Task: estimate the r2SCAN result for NaLi2AsO4 (Pmn21).
Answer: theoretical band gap of the nonpolar reference structure 4.51 eV